dried amorphous SiO2, with strained, exposed Si and 1.4 free OH per nm², C atom (in C5H7O2; bonded to 3 H and C; C-C 1.48 Å) of reacted acetylacetone (enol) (split into C5H7O2 (on Si) and H (on O)), coverage 0.69 per nm²
functional: PBEsol ΔSCF on r2SCAN+rVV10 geometries
remark: not checked against measurements; one small patch, and a learned potential made the glass; the surface is metastable, as it has a lower form; other products may be lower
C 1s core-level shift (CLS) referenced to the C atom bonded to 3 H and one C, 1.49 Å from the adjacent heavy atom, in an isolated acetylacetone molecule: 0.53 eV